With r2SCAN, we obtain for Hf1 In3 Sc12 [P4/mmm, tetragonal] a nearest neighbours (Sc–Sc) of 3.17 Å, a nearest neighbours (Sc–In) of 3.20 Å and a nearest neighbours (Sc–Hf) of 3.21 Å.
Calculations on Rh2 Sc1 Y1 [P4/mmm, tetragonal] with r2SCAN yield an elastic constant (C11) of 195 GPa, an elastic constant (C12) of 86.4 GPa, an elastic constant (C13) of 107 GPa, an elastic constant (C33) of 192 GPa, an elastic constant (C44) of 44.0 GPa and an elastic constant (C66) of 43.5 GPa.
With r2SCAN, we obtain for Au1 Ca1 La1 Sn1 [F4̄3m, cubic] (remark: metallic, and in good metals electrons carry most of the heat) a bulk over shear modulus of 2.30, a longitudinal sound speed of 3.45 km/s, a transverse sound speed of 1.81 km/s, a mean sound speed of 2.03 km/s, a Debye temperature of 199 K and a minimum lattice thermal conductivity of 0.43 W/(m K).
Calculations on Ac1 Br6 K1 Na2 [R3, rhombohedral] with r2SCAN+rVV10 yield an electrons per atom (filled shells, K 3p) of 6.0, a band centre from the valence band top (filled shells, K 3p) of -11.42 eV, an electrons per atom (filled shells, Ac 6d) of 1.6, an electrons per atom (filled shells, Ac 5f) of 0.4, a band centre from the valence band top (filled shells, Ac 5f) of -0.64 eV and an electrons per atom (filled shells, Br 4p) of 5.5.
Calculations on trinickel silicide [Pmmn, orthorhombic] with r2SCAN yield an interband ε2 (0.5 eV) of 78, an interband ε2 (0.75 eV) of 50, an interband ε2 (1 eV) of 32, an interband ε2 (1.25 eV) of 29, an interband ε2 (1.5 eV) of 26 and an interband ε2 (2 eV) of 18.
With r2SCAN+rVV10, we obtain for Ag2 Ba1 S2 Se2 Sn1 [C2, monoclinic] an electron density of states mass of 0.30 m_e, an effective density of conduction states at 300 K of 4.1e+18 per cm³, a distance to the next conduction band of 1.49 eV, a hole mass of 0.43 m_e, a hole density of states mass of 0.44 m_e and an effective density of valence states at 300 K of 7.4e+18 per cm³.
With r2SCAN, we obtain for Cu1 Ga1 Mg1 Ru1 [Pmmm, orthorhombic] (remark: metallic, and in good metals electrons carry most of the heat) a bulk over shear modulus of 1.89, a longitudinal sound speed of 5.60 km/s, a transverse sound speed of 3.12 km/s, a mean sound speed of 3.48 km/s, a Debye temperature of 432 K and a minimum lattice thermal conductivity of 1.1 W/(m K).
Calculations on Ca2 Ni1 Zn1 [P2₁/m, monoclinic] with r2SCAN yield a resistivity times mean free path along worst axis of 25.3 ×10⁻¹⁶ Ω m².